Computed values

the reaction Ru(hfac)(CO)2* → Ru(CO)2* + hfac* on Ru(0001), hfac: hexafluoroacetylacetonate by rev-vdW-DF2 (remark: this method puts whole depositions too far uphill) → energy of reaction with all species adsorbed separately -0.01 eV
bare Mo(110), reaction IMe → C5H7N2* + H* (by C-H scission; IMe = 1,3-dimethylimidazol-2-ylidene), 1.12 nm² cell by optB88-vdW//r²SCAN+rVV10 (remark: not checked against measurements) → ΔE_rxn (separated reactants → adsorbed products, surface annealed) -3.46 eV